half-Heusler HfPtGe (F-43m) | PET-MAD-S 1.6 (machine-learned potential) | longitudinal speed of sound in a polycrystal: 4.187 km/s | transverse speed of sound in a polycrystal: 2.049 km/s | elastic Debye temperature: 256.3 K
CrMn2Pt (P4/mmm) | PBEsol (remark: doubtful) | longitudinal speed of sound in a polycrystal: 5.509 km/s | transverse speed of sound in a polycrystal: 3.369 km/s | elastic Debye temperature: 479.7 K
orthorhombic MgGeAsP (No. 24) | r²SCAN | longitudinal speed of sound in a polycrystal: 5.489 km/s | transverse speed of sound in a polycrystal: 2.992 km/s | elastic Debye temperature: 348.1 K
orthorhombic Ag4Si (No. 65) | PBEsol | longitudinal speed of sound in a polycrystal: 4.153 km/s | transverse speed of sound in a polycrystal: 1.935 km/s | elastic Debye temperature: 251.0 K
monoclinic CoGeSi (No. 11) | PBEsol | longitudinal speed of sound in a polycrystal: 6.199 km/s | transverse speed of sound in a polycrystal: 3.393 km/s | elastic Debye temperature: 474.8 K
cubic W3Te (No. 223) | PET-OMAD-S (machine-learned potential) | longitudinal speed of sound in a polycrystal: 4.529 km/s | transverse speed of sound in a polycrystal: 2.183 km/s | elastic Debye temperature: 285.8 K
orthorhombic Pd2Ba2SiGe5 (No. 38) | PBEsol | longitudinal speed of sound in a polycrystal: 4.479 km/s | transverse speed of sound in a polycrystal: 2.512 km/s | elastic Debye temperature: 302.7 K
GeSi9 (Imm2) | PBEsol | longitudinal speed of sound in a polycrystal: 8.049 km/s | transverse speed of sound in a polycrystal: 4.781 km/s | elastic Debye temperature: 577.8 K
orthorhombic MoVSi (No. 46) | PBEsol | longitudinal speed of sound in a polycrystal: 7.392 km/s | transverse speed of sound in a polycrystal: 4.098 km/s | elastic Debye temperature: 569.4 K
TiTa2W3 (Amm2) | PBEsol | longitudinal speed of sound in a polycrystal: 4.663 km/s | transverse speed of sound in a polycrystal: 2.300 km/s | elastic Debye temperature: 303.4 K
CoCuAl2 (P4/mmm) | PBEsol | longitudinal speed of sound in a polycrystal: 6.488 km/s | transverse speed of sound in a polycrystal: 3.416 km/s | elastic Debye temperature: 496.4 K
monoclinic Ni2CoPt6Cd3 (No. 12) | r²SCAN | longitudinal speed of sound in a polycrystal: 4.241 km/s | transverse speed of sound in a polycrystal: 2.096 km/s | elastic Debye temperature: 282.7 K
monoclinic AuPtSr8 (No. 12) | PBEsol | longitudinal speed of sound in a polycrystal: 2.451 km/s | transverse speed of sound in a polycrystal: 1.303 km/s | elastic Debye temperature: 122.1 K
orthorhombic Rh2IrW (No. 63) | PBEsol | longitudinal speed of sound in a polycrystal: 5.792 km/s | transverse speed of sound in a polycrystal: 3.201 km/s | elastic Debye temperature: 440.5 K
monoclinic Ga2In2NAs3 (No. 8) | PBEsol | longitudinal speed of sound in a polycrystal: 4.545 km/s | transverse speed of sound in a polycrystal: 2.459 km/s | elastic Debye temperature: 292.8 K
triclinic In2Bi2S3O3 (No. 1) | PBEsol | longitudinal speed of sound in a polycrystal: 3.777 km/s | transverse speed of sound in a polycrystal: 1.793 km/s | elastic Debye temperature: 220.5 K
tetragonal AuPtMg2Sb2 (No. 115) | PBEsol | longitudinal speed of sound in a polycrystal: 4.080 km/s | transverse speed of sound in a polycrystal: 2.163 km/s | elastic Debye temperature: 259.2 K
trigonal Co9MoV2 (No. 164) | PBEsol | longitudinal speed of sound in a polycrystal: 7.347 km/s | transverse speed of sound in a polycrystal: 4.240 km/s | elastic Debye temperature: 637.0 K
triclinic In2YKI5Cl (No. 1) | PBEsol | longitudinal speed of sound in a polycrystal: 1.963 km/s | transverse speed of sound in a polycrystal: 0.821 km/s | elastic Debye temperature: 79.42 K
monoclinic Al3CuSc2 (No. 8) | PBEsol | longitudinal speed of sound in a polycrystal: 6.810 km/s | transverse speed of sound in a polycrystal: 4.088 km/s | elastic Debye temperature: 520.9 K
Nb3Mo2WRu3Ni3 (P-1) | PBEsol | longitudinal speed of sound in a polycrystal: 5.946 km/s | transverse speed of sound in a polycrystal: 3.000 km/s | elastic Debye temperature: 415.0 K
orthorhombic OsRe (No. 51) | r²SCAN | longitudinal speed of sound in a polycrystal: 5.866 km/s | transverse speed of sound in a polycrystal: 3.371 km/s | elastic Debye temperature: 458.9 K
cubic Cu4PdTa (No. 216) | PET-OMat-S (machine-learned potential) | longitudinal speed of sound in a polycrystal: 4.902 km/s | transverse speed of sound in a polycrystal: 2.609 km/s | elastic Debye temperature: 368.2 K
monoclinic In4Sb3P (No. 8) | PET-MAD-S 1.6 (machine-learned potential) | longitudinal speed of sound in a polycrystal: 3.711 km/s | transverse speed of sound in a polycrystal: 1.971 km/s | elastic Debye temperature: 205.6 K
orthorhombic Al5P3As2 (No. 44) | PBEsol | longitudinal speed of sound in a polycrystal: 6.876 km/s | transverse speed of sound in a polycrystal: 3.842 km/s | elastic Debye temperature: 458.6 K
orthorhombic Au3AgLa2Si4 (No. 21) | PBEsol | longitudinal speed of sound in a polycrystal: 4.584 km/s | transverse speed of sound in a polycrystal: 2.519 km/s | elastic Debye temperature: 313.0 K
Mg2CdTeSe2 (P21) | PBEsol | longitudinal speed of sound in a polycrystal: 3.824 km/s | transverse speed of sound in a polycrystal: 1.773 km/s | elastic Debye temperature: 193.7 K
orthorhombic WHfSi (No. 46) | PBEsol | longitudinal speed of sound in a polycrystal: 5.170 km/s | transverse speed of sound in a polycrystal: 2.901 km/s | elastic Debye temperature: 381.5 K
cubic PdCu4Au (No. 216) | PET-OMat-S (machine-learned potential) | longitudinal speed of sound in a polycrystal: 4.172 km/s | transverse speed of sound in a polycrystal: 1.965 km/s | elastic Debye temperature: 277.2 K
monoclinic ZnTiZrN (No. 10) | PBEsol | longitudinal speed of sound in a polycrystal: 5.972 km/s | transverse speed of sound in a polycrystal: 3.264 km/s | elastic Debye temperature: 445.9 K
ErAu5 (F-43m) | SevenNet-0 (machine-learned potential) | longitudinal speed of sound in a polycrystal: 2.900 km/s | transverse speed of sound in a polycrystal: 0.999 km/s | elastic Debye temperature: 124.8 K
rock-salt RbI (No. 225) | PET-OMAD-S (machine-learned potential) | longitudinal speed of sound in a polycrystal: 2.202 km/s | transverse speed of sound in a polycrystal: 1.169 km/s | elastic Debye temperature: 106.6 K [experiment: longitudinal speed of sound 2.231 km/s (NaCl structure, polycrystal, derived from elastic constants and density, VRH average), transverse speed of sound 1.179 km/s (NaCl structure, polycrystal, derived from elastic constants and density, VRH average), Debye temperature 103 K (from elastic constants)]